crystal	symmetry	system	method	arsenic-75 quadrupolar coupling constant CQ [MHz]	∫(ρ↑ − ρ↓) dV over the atom's Voronoi cell [electrons]
zinc-blende GaAs	F-43m	W on Ga's site, charge +1, spin 1, about Td symmetry, nucleus: As with 1 W at 2.46 Å and 3 Ga at 2.49 Å, 2.46 Å from the atom with the most spin, mean of 4 alike	DD-PBE0 on HSE06 geometries	-50.1	0.009